{"formula": "C11H9F3RuS", "sg": "P-1", "xc": "r²SCAN+rVV10", "computed bandgap energy [eV]": 3.9}
{"formula": "NdSe3Yb", "sg": "Cmcm", "xc": "DFT-HSE06", "remark": "4f levels left out", "computed bandgap energy [eV]": 1.1}